DFT results

Sn$_2$Sc$_6$O (P$\bar{3}$m1) by r2SCAN meta-GGA (remark: the magnetic order is undecided) -> largest atom-resolved magnetic moment 0.36 Bohr magnetons, spontaneous magnetization 0.32 T, abs(P(E$_F$)) 0.00 %, energy of the lowest non-ferromagnetic order relative to the ferromagnetic state 4 meV per magnetic atom